Computed values

formula	space group	functional	result
IPSi	Pca2$_{1}$, #29	r2SCAN+rVV10	electron mass within layers 0.59 m_e; electron density of states mass 2.2 m_e; effective density of conduction states at 300 K 8.3e+19 per cm³; distance to the next conduction band 0.00 eV; hole mass 1.2 m_e; hole mass within layers 1.2 m_e
O$_{6}$P$_{2}$Sn	P2$_{1}$/c, #14	r2SCAN+rVV10	electron mass within layers 1.7 m_e; electron density of states mass 2.6 m_e; effective density of conduction states at 300 K 1e+20 per cm³; distance to the next conduction band 0.00 eV; hole mass 5.0 m_e; hole mass within layers 4.3 m_e
Br$_{3}$MnNa	Ama2, #40	r2SCAN+U+rVV10	electron mass within layers 0.59 m_e; electron density of states mass 0.58 m_e; effective density of conduction states at 300 K 1.1e+19 per cm³; distance to the next conduction band of its spin 0.15 eV; hole mass 5.7 m_e; hole mass within layers 7.3 m_e
CrF$_{2}$FeO$_{2}$	Pmm2, #25	r2SCAN+U+rVV10	electron mass within layers 2.7 m_e; electron density of states mass 11 m_e; effective density of conduction states at 300 K 9.3e+20 per cm³; distance to the next conduction band of its spin 0.23 eV; hole mass 3.5 m_e; hole mass within layers 2.3 m_e